Simulation summary

monoclinic LiCrBr4 (space group P2/m, No. 10), ultrathin sheet, 2 layers / LDA+U / conduction-band effective mass: 0.97 m₀
hexagonal V3C2Si (space group P6_3/mmc, No. 194) / DFT (LDA) / electronic DOS in a window of about ±0.4 eV centered on the Fermi energy: 0.697 states/eV per atom
monoclinic In3GaSb4Se4Te8 (space group Pm, No. 6) / rev-vdW-DF2 (remark: doubtful: the cell and its end members may not have kept one structure) / enthalpy of mixing ΔH_mix from the R3m end members InSbSeTe2 and GaSbSeTe2: 7.119 meV per atom
rhombohedral Sc4PtZn2Ga (space group R-3m, No. 166), Hf atom occupying a Sc lattice site (Hf_Sc) (8-fold site), 1 in 16 / DFT (r2SCAN) / electronic DOS in a window of about ±0.4 eV centered on the Fermi energy: 0.503 states/eV per atom
Co4Ni6CuRu (space group I4/mmm) / DFT (PBEsol) / electronic DOS in a window of about ±0.4 eV centered on the Fermi energy: 1.267 states/eV per atom / spin polarization around the Fermi energy: -46.22 % / maximum spin magnetic moment on a single atom: 1.715 μ_B / spin-orbit-induced magnetic anisotropy energy (positive for an easy axis): 0.015 meV per atom / magnetocrystalline anisotropy constant K (K > 0 for an easy axis): 0.221 MJ/m³ / orbital magnetic moment of the most magnetic element: 0.079 μ_B
rhombohedral Co2PtNi3 (space group R-3m, No. 166), (0001) slab, 6.2 Å film / DFT (PBEsol) / work function φ: 5.1 eV
trigonal CsMnInCl6 (space group P312, No. 149), (11-20) slab, 9.8 Å film / DFT (r2SCAN) / magnetic moment: 0.6 μ_B/atom
RbTiSe2 (space group C2/c), (001) surface, 11.0 Å film / HSE03 / calculated band gap: 0.8 eV